Calculated properties

| formula | system | method | remark | result |
|---|---|---|---|---|
| SiMe3(NHSiMe3) adsorbed on bare bixbyite In2O3(111) | adsorbed without dissociation, 0.56/nm² | r2SCAN+rVV10 | at best metastable, as a reacted form is lower in r2SCAN+rVV10 | deformation energy of the surface 0.08 eV; deformation energy of the adsorbate 0.18 eV; interaction energy of the deformed adsorbate and surface -1.65 eV; nonlocal dispersion term of the adsorption energy -0.71 eV |
| Ti(NMe2)4 adsorbed on GaN(0001), with NH2 on three in four of the top Ga atoms and NH3 on the rest | adsorbed without dissociation, 0.95/nm² | r2SCAN+rVV10 | the slab has an unscreened polarization field | deformation energy of the surface 0.01 eV; deformation energy of the adsorbate 0.08 eV; interaction energy of the deformed adsorbate and surface -0.78 eV; nonlocal dispersion term of the adsorption energy -0.56 eV |
| SiCl₂ adsorbate on Si(111) with a complete Si–H termination layer | adsorbed without dissociation, 0.87/nm² | r2SCAN+rVV10 | - | deformation energy of the surface 0.06 eV; deformation energy of the adsorbate 0.01 eV; interaction energy of the deformed adsorbate and surface -0.47 eV; nonlocal dispersion term of the adsorption energy -0.21 eV; zero-point energy change on adsorption 0.02 eV; highest harmonic wavenumber of the adsorbate 472 cm-1 |
| PH₃ adsorbed on the bare (111) facet of Ag | adsorbed without dissociation, 0.87/nm² | r2SCAN+rVV10 | - | deformation energy of the surface 0.02 eV; deformation energy of the adsorbate 0.03 eV; interaction energy of the deformed adsorbate and surface -0.66 eV; nonlocal dispersion term of the adsorption energy -0.21 eV; zero-point energy change on adsorption 0.05 eV; highest harmonic wavenumber of the adsorbate 2424 cm-1 |
| pyridine adsorbed on chlorinated α-Al2O3(0001), with 5.1 terminal Cl and 5.1 bridging OH per nm² | coverage 0.73 per nm², intact | r2SCAN+rVV10 | at best metastable, as a reacted form is lower in r2SCAN+rVV10 | deformation energy of the surface 1.46 eV; deformation energy of the adsorbate 0.04 eV; interaction energy of the deformed adsorbate and surface -2.65 eV; nonlocal dispersion term of the adsorption energy -0.44 eV |
| AlN(101̄0) with one OH on each top Al and one H on each top N, with adsorbed SiH₂Cl₂ | adsorbed without dissociation, 1.08/nm² | r2SCAN+rVV10 | the surface is metastable, as it has a lower form | deformation energy of the surface 1.03 eV; deformation energy of the adsorbate 2.54 eV; interaction energy of the deformed adsorbate and surface -4.19 eV; nonlocal dispersion term of the adsorption energy -0.36 eV; zero-point energy change on adsorption 0.04 eV; highest harmonic wavenumber of the adsorbate 2313 cm-1 |